compound	space group	case	method	remark	result
4H-silicon carbide	-	pair made of oxygen at an interstitial site and a native carbon interstitial, 4H polytype, charge 0, C1 symmetry, local vibrational mode: the 2nd highest of 6	r2SCAN	-	Δω_harm (¹²C→¹³C at defect C) -9.0 1/cm; change in harmonic vibrational frequency upon ¹⁸O labeling of the ¹⁶O atom of the defect -8.8 1/cm; ¹²C→¹³C isotope shift of the harmonic frequency for one C atom 1.48 Å from the defect's O -16.2 1/cm
gaseous ZnClI	-	name: chloroiodozinc	B2GP-PLYP-D3(BJ)//ωB97X-D3(BJ)	not checked against measurements	first adiabatic ionization energy 9.92 eV; adiabatic EA 1.20 eV
Si3N4 in non-crystalline form	-	one He atom, at the bottleneck of one cell, in a ring of 4 Si and 4 N atoms, centered 1.62 Å from the nearest atom of the unperturbed glass, shortest contact He–Si 1.78 Å	PBE0-D3(BJ) on r2SCAN+rVV10 geometries	not checked against measurements; a learned potential made the glass	activation energy for permeation, from the gas phase to the top of the easiest path through the glass 2.25 eV; activation energy for diffusion, from the most stable site to the top of the easiest path through the glass 1.98 eV
fluorinated m-HfO2(001) with 7.6 bridging F/nm²	-	C atom (in C3H9Si; bonded to 3 H and Si; C-Si 1.87 Å) of reacted SiMe3Cl (split into C3H9Si (on O) and Cl (on Hf)), adsorbed at a surface density of 0.95 × 10¹⁴ per cm²	PBEsol ΔSCF on r2SCAN+rVV10 geometries	its lab check passed, but had no case like this; one of several forms of this termination; the surface is metastable, as it has a lower form; other products may be lower	BE(C 1s) relative to E_vac of the surface prior to adsorption (single-line experimental calibration) 289.66 eV
Bi solute at a Σ17 [001](410) symmetric tilt GB in fcc Cu	-	one impurity atom per 0.79 nm²	PBEsol	only its sign in r2SCAN was checked against measurements	ΔW_sep per solute atom (Rice-Wang), solute at the most stable site of either fracture surface, negative for embrittlement -1.32 eV
gas-phase dissociative electron attachment e⁻ + SnMe3(CH2Ph) → SnMe3 + CH2Ph⁻	-	-	r2SCAN-D4//ωB97X-D3(BJ)	not checked against measurements	thermochemical onset at 0 K 1.43 eV
BCC Mo asymmetric tilt GB (Σ3, GB planes (11-1)/(-1-15), tilt axis [1-10])	-	-	RPBE	not checked against measurements	W_sep (work of separation) 4.80 J/m^2
amorphous InGaZnO4 with a low mass density of 5.53 g cm⁻³	-	O atom (bonded to 1 In and 2 Ga; 3.66 Å from the defect) at an O vacancy (charge 0; the missing O was bonded to 2 In and 1 Zn; nearest metals In at 1.6 Å, In at 1.9 Å, Zn at 3.4 Å, Zn at 3.4 Å and Zn at 3.5 Å)	r2SCAN	not checked against measurements; a learned potential made the glass; with the core hole its sign may differ	initial-state oxygen 1s core-electron binding energy minus its mean value in the film without defects -0.08 eV; defect-induced initial-state shift in the O 1s binding energy of the same atom 0.01 eV
gas-phase reaction ZnMe(OMe) → ZnMe + OMe	-	-	a collision-limit estimate on PBE0-D3(BJ)	not checked against measurements	upper-limit estimate of log10(k∞ / s⁻¹) at T = 200 °C -19.9; upper-limit estimate of log10(k∞ / s⁻¹) at T = 300 °C -13.3; upper-limit estimate of log10(k∞ / s⁻¹) at T = 400 °C -8.7
Rh7B3	P6_3mc, hexagonal	-	r2SCAN+rVV10//rev-vdW-DF2	not checked against measurements	formation energy -0.26 eV/atom
one Al interstitial in carbon-doped oxide (SiCOH) with one in four bridges being CH2	-	q = +1, EF = Eg/2 above the VBM, average of the lowest-energy sites of all cells	HSE06 on r2SCAN geometries	not checked against measurements; the glass is a bond-switching model	formation energy with μ_Al set to the energy of an isolated Al atom -2.56 eV
am-Ga2O3	-	Ga atom (bonded to 5 O; 3.51 Å from the defect) at an O vacancy (charge 0; the missing O was bonded to 3 Ga; nearest metals Ga at 1.5 Å, Ga at 1.7 Å, Ga at 2.0 Å, Ga at 2.8 Å and Ga at 3.1 Å)	HSE06 on r2SCAN geometries	such values missed their lab check; a learned potential made the glass	C_Q(⁷¹Ga) 23.0 MHz
gaseous SiF(OEt)	-	name: ethoxofluorosilicon	ωB97M-V//ωB97X-D3(BJ)	-	spin multiplicity of the ground state 1
c-indium oxide	-	zinc incorporated on the indium sublattice, C2 site of the In sublattice, net charge -1, 1x10^20 defects per cm^3, ignoring scattering by free electrons and holes	PBEsol (partly with r2SCAN force constants) + T-matrix and Boltzmann transport	the same calculation in r2SCAN missed its lab check on dopants that give free carriers; the defect's scattering is probably a little low	drop in κ_lat at T = 300 K 3.8 %; thermal resistivity increment ΔW (300 K) 3.1 m K/kW
isolated neutral Fe–Ta atom pair	-	pair energy minus the sum of the isolated-atom energies, lowest state found	scalar-relativistic ωB97M-V	not checked against measurements	interatomic potential at 0.7 Å 674.7 eV; interatomic potential at 0.8 Å 371.5 eV; interatomic potential at 0.9 Å 210.1 eV
SiFN(CH3)2* → N(CH3)2* + SiF* step on the Si-terminated PtSi(011) surface, indexed with b < a < c	-	-	r2SCAN+rVV10//rev-vdW-DF2	not checked against measurements	reaction energy relative to isolated adsorbed species, without coadsorbate interactions 0.09 eV
diamond cubic Si	Fd-3m	Zn on Si's site next to interstitial H, charge 0, C1 but nearly Cs symmetry, local vibrational mode: the highest of 2, mainly a stretch of Si-H	r2SCAN	-	mode kinetic energy fraction on the defect H 0.98; kinetic energy fraction of the mode localized on a Si neighbor at 1.49 Å from the defect H 0.02; vibration angle of the defect's H atom from a ⟨111⟩ direction 4 °
the reaction SiH3N(C(CH3)(NCH3))(CH3)* → SiH2N(C(CH3)(NCH3))(CH3)* + H* on Si-terminated NiSi2(111)	-	-	rev-vdW-DF2	it probably has a faster way to split	silicon-hydrogen distance in the activated complex (bond being broken) 1.66 angstrom; TS imaginary mode frequency with a frozen slab (absolute value) 189 1/cm; net charge on the adsorbate at the saddle point (Bader partitioning) -0.43 e; ΔZPE‡ (forward) -0.09 eV
methylated amorphous SiO2 (a model of SiOCH), with 2.8 Si-CH3 and 1.4 OH per nm²	-	tris(acetylacetonato)ruthenium adsorbed on a full inhibitor layer of (dimethylamino)trimethylsilane (bound by SiMe3(NMe2) + H* → SiC3H9* + C2H7N; 0.7 per nm²), 1.45 nm² cell	rev-vdW-DF2//r2SCAN+rVV10	not checked against measurements; crowded by its periodic images; one patch of a glass that a learned potential made; the slab may have a lower form	molecular ΔE_ads (negative for binding) -1.03 eV
gas-phase dissociation GaMe2(OPh) → GaMe(OPh) + CH3	-	-	B2GP-PLYP-D3(BJ)//ωB97X-D3(BJ)	not checked against measurements	BDE(0 K) 3.18 eV
monoclinic zirconia	P2_1/c, monoclinic	carbon at an interstitial site, global-minimum configuration found for each charge state	HSE06	not checked against measurements	relaxation volume for q = +4, EF at the VBM 15.5 Å3; Ω_rel for q = +4 with EF at the conduction-band minimum 13.2 Å3; biaxial strain coefficient of the formation energy ((001) plane, tensile strain positive) in charge state +4, Fermi energy at the valence-band maximum 38 meV/%; ∂E_form/∂ε for [100] uniaxial loading with free lateral relaxation, tensile strain positive, charge +4, Fermi energy at the VBM -53 meV/%
In-Ga-Zn oxide (amorphous, 2:1:1 metal atomic ratio)	-	O atom (bonded to 1 In, 1 Ga and 1 Zn; 2.95 Å from the defect) at interstitial H (charge -1; as a hydroxyl; nearest metals Zn at 2.5 Å, Zn at 2.6 Å, Ga at 2.7 Å, In at 2.8 Å and Ga at 3.0 Å)	HSE06 on r2SCAN geometries	such values missed their lab check; a learned potential made the glass; the structure isn't a minimum in HSE06; metals trap two of the electrons, and in HSE06 such forms are almost never as stable as charge +1; includes a lasting rearrangement of the glass	¹⁷O quadrupolar coupling constant C_Q 4.18 MHz
hydroxylated α-Al2O3(0001) surface with 15.3 bridging OH groups per nm²	-	N atom (in C6H17HfN2O; bonded to 2 C and Hf; one of 2 alike) of the adsorbed product of the step O-Hf(NEtMe)3* + H2O → O-Hf(NEtMe)2(OH)* + HNEtMe (earlier: Hf(NEtMe)4 binds at O-H and loses NEtMe as HNEtMe), adsorbed at a surface density of 0.73 × 10¹⁴ per cm²	PBEsol ΔSCF on r2SCAN+rVV10 geometries	its lab check passed, but had no case like this; the product may have lower forms	BE(N 1s) relative to E_vac of the surface prior to adsorption (single-line experimental calibration) 401.60 eV
COOH adsorbed on (0001)-oriented ruthenium after prior adsorption of 1.3 C₅H₅ groups per nm²	-	surface cell area 1.59 nm²	rev-vdW-DF2	-	net Bader charge of the adsorbate -0.48 e; adsorbate-induced work function change 0.14 eV; highest harmonic vibrational frequency of the adsorbate 3512 1/cm
Pt atom adsorbed on the Pt-terminated (101) surface of Pt2Si (space group I4/mmm)	-	non-reconstructed surface, lowest-γ termination	r2SCAN	this method missed its lab check on pure metals' adatoms; this ideal face wouldn't be stable in equilibrium	migration energy Em for motion along [010] 0.48 eV; activation energy Q for [010] diffusion, formation plus migration, at exact stoichiometry and 300 °C 1.89 eV; energy barrier to migration at right angles to [010] 0.64 eV; activation energy for diffusion perpendicular to [010] (formation + migration), stoichiometric crystal at 300 °C 2.06 eV
gas-phase dissociation BeMe → Be + CH3	-	-	CCSD(T)//ωB97X-D3(BJ)	not checked against measurements	BDE(0 K) 2.07 eV
isolated neutral Rb–Pt atom pair	-	lowest-energy state found, ratio of the interatomic potential to the unscreened nuclear repulsion	scalar-relativistic r2SCAN	not checked against measurements; lacks spin-orbit coupling, which matters here	screening function at r = 1.8 Å 0.000147; screening function at r = 2 Å -1.37e-05; screening function at r = 2.2 Å -8.56e-05
bare Ag(111)	-	ordered monolayer of the thiol C2H6S (R-SH → RS* + ½ H2, R = ethyl), 4.63 molecules per nm², 1 per cell	r2SCAN+rVV10 on rev-vdW-DF2 geometries	this kind of calculation missed its lab check; without the metal adatoms that real thiolates bind; such changes were mostly too negative	change in work function after coating (Δφ) -0.62 eV
HfF4(100) slab	-	reaction Hf* + 4 F* + 4 Zn(C2H5)2(g) → Hf vacancy + Hf(C2H5)4(g) + 4 ZnF(C2H5)(g) at a top Hf atom (originally bonded to 6 F), 1.52 nm² surface cell	rev-vdW-DF2//r2SCAN+rVV10	r2SCAN+rVV10 missed its lab check on which materials etch	energy of the overall reaction per atom removed 7.52 eV
ZnCl(a) → Zn(a) + Cl(a) dissociation step on the Ir(111) facet	-	-	harmonic transition-state theory on RPBE//rev-vdW-DF2	-	log10 kf(200 °C) in s⁻¹ 2.7; log10 kf(300 °C) in s⁻¹ 4.3; log10 kf(400 °C) in s⁻¹ 5.4; log₁₀(k_−1/s⁻¹), reverse step, per site with θ = 1 for each reacting adsorbate, T = 300 °C 11.4
hexagonal gallium nitride	-	pair made of hydrogen at an interstitial site and indium incorporated on the gallium sublattice, defect charge -1, Cs point symmetry	r2SCAN	-	H–Ga separation averaged over 2 neighbours of the defect's hydrogen atom (72-site supercell, single-k-point sampling) 1.835 angstrom; total spin moment m_spin 0 μB
H–Ge(100)(2×1) with one Ge–H bond per dimer atom	-	band of the umbrella of CH3 bonded to Si (3 modes per cell) at the reacting site after the step Ge-H* + SiMe3(NMe2) → Ge-SiMe3* + HNMe2, cell area 1.3 nm²	rev-vdW-DF2	the product may have lower forms	intensity-weighted harmonic frequency ΣI_iω_i/ΣI_i 1227 1/cm